Computed values

At the PBEsol level, AsTeS (#12) shows a computed lowest direct bandgap of 0.557 eV.